{"formula": "RuAl", "sg": "No. 221", "case": "vacancy-mediated germanium diffusion, starting from Ge on Ru's site and a vacancy of Ru, whose lowest pair has Ge moved to Al's site, rich limits set by the pure elements or spontaneous vacancies, ignoring other compounds", "xc": "PBEsol on r2SCAN geometries", "remark": "the same calculation in r2SCAN missed its lab check; an upper bound; diffusion in real samples may be far faster", "Ru-rich activation energy for diffusion via equilibrium vacancies [eV]": 3.55, "Al-rich activation energy for diffusion via equilibrium vacancies [eV]": 2.30}
{"formula": "CH3C(O)2CHC(CH)O adsorbed on the Ir(100) surface", "xc": "rev-vdW-DF2", "minimum bond length from adsorbed-species carbon to surface iridium [Å]": 2.05, "minimum bond length from adsorbed-species oxygen to surface iridium [Å]": 2.00, "max. C-C bond length (adsorbate) [Å]": 1.55, "maximum C–O bond distance in the adsorbate [Å]": 1.49}
{"formula": "a-GaZnO (Ga:Zn = 1:5)", "case": "Zn atom (bonded to 4 O; to 5 O without the defect; 2.38 Å from the defect) at an O vacancy holding one H (charge -1; as H on metal; the missing O was bonded to 5 Zn; nearest metals Zn at 2.0 Å, Zn at 2.0 Å, Zn at 2.2 Å, Zn at 2.4 Å and Zn at 2.5 Å)", "xc": "HSE06 on r2SCAN geometries", "remark": "such values missed their lab check; a learned potential made the glass; it may ionize in a larger cell; metals trap two of the electrons, and in HSE06 such forms are almost never as stable as charge +1", "QCC C_Q for Zn-67 [MHz]": -21.0}
{"formula": "IrAl3", "sg": "No. 194", "case": "Na3As-type structure, in shear on (0001) along [-12-10], other stresses relaxed", "xc": "PBEsol", "remark": "past the first instability in r2SCAN", "shear stress based on instantaneous area at a shear strain γ of 21% [GPa]": 8.74, "shear stress based on instantaneous area at a shear strain γ of 24.5% [GPa]": 9.15, "shear stress based on instantaneous area at a shear strain γ of 28% [GPa]": 9.59, "shear stress based on instantaneous area at a shear strain γ of 31.5% [GPa]": 9.49, "shear stress based on instantaneous area at a shear strain γ of 35% [GPa]": 8.76}
{"formula": "hexafluoroacetylacetone (enol) adsorbed on Si(100)-(2×1), with one F on each dimer atom", "case": "coverage 0.85 per nm², intact", "xc": "r2SCAN+rVV10", "remark": "at best metastable, as a reacted form is lower in r2SCAN+rVV10", "closest nonbonded contact between adsorbate C and surface F [Å]": 2.76, "largest change in d(O–H) from the free to the adsorbed molecule [Å]": -0.015, "largest change in d(C–F) from the free to the adsorbed molecule [Å]": 0.012}
{"formula": "GaAs (001) (beta2(2x4) reconstruction, otherwise clean)", "case": "reaction In(CH3)2* → InCH3* + CH3* (decomposition of an adsorbed fragment; the group's CH3 moves to a surface As atom that is bonded to its site, and its In atom bonds to a surface As atom that is two bonds from its site) at a threefold atom at the trench's edge and the dimer atom that it bears (Ga-CH3 and As-In(CH3)2), 2.55 nm² cell", "xc": "HSE06-D3(BJ)//r2SCAN+rVV10", "remark": "not checked against measurements; the surface rearranged as it relaxed", "ΔE to the best-site product found [eV]": -0.22}
{"formula": "transition state 1 of the Ti(OH)F2-OTi(OH)3 + HF2⁻ reaction in water (Ti–O scission, cluster model of TiO2)", "case": "3 further explicit waters, etchant at 1 mol/L, a path on which the metal first binds the new group; at this point: Ti-F forms and H transfer", "xc": "ωB97M-V/SMD//B3LYP-D4", "Ti(central)–O(leaving) Wiberg index": 1.13, "IAO charge on the central Ti atom [e]": 1.54, "intrinsic atomic orbital (IAO) charge of the departing oxygen [e]": -0.75, "Ti-F Wiberg bond order (forming bond)": 0.05}
{"formula": "wurtzite AlN", "case": "Ta_Al center, net spin 0 μB at charge +2 and 1 μB at charge +1", "xc": "HISS", "remark": "such barriers missed their lab check, and real ones can be far lower", "nonradiative electron capture barrier in the Marcus approximation, charge state +2 before capture [eV]": 1.07, "nonradiative hole capture barrier in the Marcus approximation, charge state +1 before capture [eV]": 2.21}
{"formula": "elementary step SiH3CH3* → SiH2CH3* + H* on the Si termination of TaSi2(10-12) at 6.5 nm⁻² I precoverage", "case": "1.53 nm² cell", "xc": "rev-vdW-DF2", "remark": "not checked against measurements; the surface itself rearranges; an adsorbed state may be short-lived; the search may have missed a lower arrangement of the layer", "reaction energy for separately adsorbed reactants and products [eV]": 0.51}
{"formula": "monoclinic ZrO2", "sg": "P21/c", "case": "C on O's site next to C on O's site, charge +1, spin 1/2, on the O site with 3 Zr at a mean 2.09 Å and the O site with 3 Zr at a mean 2.09 Å, about C1 symmetry, nucleus: Zr with 5 O at 2.09 to 2.20 Å and 2 C at 2.24 to 2.33 Å, 2.33 Å from the atom with the most spin", "xc": "PBEsol on HSE06 geometries", "remark": "hardly checked against measurements for such a metal; much of the isotropic part may be the PAW potential's error; the isotropic part is numerically unsure by about 3 MHz; the orbital term is left out, and may be large; the isotropic part lacks core polarization", "isotropic component of the ⁹¹Zr hyperfine tensor [MHz]": 25.5}
{"formula": "SiO2(101) (α-cristobalite, 4.9 single silanols/nm²)", "case": "band of the O-H stretch of weakly hydrogen-bonded OH bonded to Si (the higher in wavenumber of 2 such; 2 modes per cell) at the reacting site before the step O-H* + Si(nPr)Cl3 → O-SiCl3* + C3H8, 1.6 nm² cell", "xc": "rev-vdW-DF2", "remark": "not checked against measurements", "infrared intensity I_⊥ (per cell, field perpendicular to the surface plane) [km/mol]": 6.0}
{"formula": "single Al adatom on monolayer h-BN under 3% of biaxial tension", "xc": "transition-state theory on HSE06//r2SCAN+rVV10 with r2SCAN+rVV10's prefactor", "remark": "the same calculation in r2SCAN+rVV10 missed its lab check on barriers; only a scale, as the barrier is under 3 kT", "hopping rate per path in the easiest direction at 25 °C [s⁻¹]": 1.4e+12, "hopping rate per path in the easiest direction at 100 °C [s⁻¹]": 1.8e+12, "hopping rate per path in the easiest direction at 250 °C [s⁻¹]": 2.3e+12, "hopping rate per path in the easiest direction at 400 °C [s⁻¹]": 2.6e+12}